rev-vdW-DF2 run on Sc2SeTe2 (R-3m, rhombohedral) finished: C33 = 43.55 GPa, C44 = 12.02 GPa, Poisson's ratio (Hill) = 0.238
PBEsol run on RuSnPb2O6 (P4/mmm, tetragonal), P = 9 GPa finished: electronic density of states near the Fermi level (within about 0.2 eV) = 0.344 states/eV per atom, spin polarization near the Fermi level = 12.91 %
PET-OMat-S (machine-learned potential) run on CSn5 (P3m1) finished: cell volume per atom = 29.7 Å^3/atom
PET-OMat-S (machine-learned potential) run on AlCu2Co (Immm, orthorhombic), -0.75% (001) biaxial strain finished: strain energy per atom = 1.369 meV/atom, mean in-plane stress σ_∥ (positive = tensile) = -2.531 GPa
HSE06@PBE run on mercury selenide (P3221, trigonal) finished: calculated E_gap = 1.72 eV [measured: HgSe (F-43m): band gap = 0.0 eV (zero-gap material)]
SevenNet-l3i5 (machine-learned potential) run on NbTaNa2O6 (P4/m, tetragonal) (remark: without LO-TO splitting) finished: highest Γ-point phonon frequency = 850 1/cm
r2SCAN run on TiZrHf2O8 (Cmmm, orthorhombic) finished: calculated E_gap = 3.00 eV
rigid-ion Morse (force field) run on Mg2GeSiO6 (R3, rhombohedral) finished: C44 = 63.84 GPa, Poisson's ratio (Hill) = 0.302, polycrystalline longitudinal sound velocity = 8.564 km s⁻¹, polycrystalline transverse sound velocity = 4.559 km s⁻¹, Debye temperature derived from elastic moduli = 714.0 K